Q: What does r2SCAN meta-GGA give for FeMnSn4 [I422, no. 97]?
A: The Wulff shape elongation is 1, the particle flatness (Wulff model) is 1.091, the fractional area of the dominant set of symmetry-equivalent faces on the Wulff polyhedron is 42 %, the weighted surface energy of the Wulff shape is 0.73 J m⁻², the ΔEf (5 nm particle) is 0.189 eV per atom and the degree of sphericity of the equilibrium crystal habit is 0.93.

Q: What does HSE06 hybrid DFT give for GaSiTe [R-3m, no. 166]?
A: The ΔHf is -0.28 eV per atom.

Task: estimate the r2SCAN meta-GGA result for CaCuO2 [P4/mmm].
Answer: highest magnetic moment on any atom 0.47 μB, volume magnetization μ0M 0.00 T and energetic preference for ferromagnetism over the lowest-lying alternative ordering -40 meV per magnetic atom
As measured, it has an ordered moment of 0.51 μB (for Cu).

Q: What does r²SCAN+rVV10 give for BaNi2Sb2 [C2/m, no. 12]?
A: The ΔHf is -0.61 eV per atom.

Q: What does r²SCAN, against HSE06's band edges give for Pt on Ga's site in wurtzite GaN [P63mc]?
A: The depth of the donor charge transition level from the CBM is 2.05 eV, the acceptor CTL w.r.t. VBM is 2.71 eV and the depth ΔE of the deepest defect level from the closer of Ec and Ev is 1.15 eV.

Task: estimate the r2SCAN meta-GGA result for B2 TiZn.
Answer: ΔHf -0.23 eV per atom

Task: estimate the HSE06 hybrid DFT result for I2Pb2Se [R-3m, no. 166].
Answer: calculated smallest direct band-gap energy Eg,dir 1.86 eV

Task: estimate the r²SCAN+rVV10 result for CdI2O2Pb2 [C2/m, no. 12].
Answer: modulus of rigidity (G) 17 GPa and Young's modulus (Y) 43 GPa

Task: estimate the r2SCAN meta-GGA result for the (11-20) surface of HfRu3Ga2 [P-3m1].
Answer: E_surf 2.18 J m⁻²

Task: estimate the r2SCAN meta-GGA result for a (131)-oriented surface of Mg3NiRh2 [Cmmm, no. 65].
Answer: E_surf 1.65 J m⁻²

Task: estimate the HSE06 hybrid DFT result for BGaO4Pb [Pnma, no. 62].
Answer: net magnetization 0.00 μ_B/atom

Q: What does r²SCAN+rVV10 give for Sb3Sc5 [Pnma, no. 62]?
A: The B0 is 80 GPa.

Task: estimate the r2SCAN meta-GGA result for K2MgWO2(AsO4)2 [P1].
Answer: net magnetization 0.00 μ_B/atom

Q: What does r2SCAN meta-GGA give for a (110)-oriented surface of AgGaMgTe3 [I-42d, no. 122]?
A: The ionisation energy is 5.61 eV.

Q: What does HSE06 hybrid DFT give for AgCu2PSe4 [I-42m, no. 121]?
A: The ΔHf is -0.26 eV per atom.

Q: What does r2SCAN meta-GGA give for NiPdSi2 [P21/m, no. 11]?
A: The modulus of rigidity (G) is 74 GPa and the Young's modulus (Y) is 193 GPa.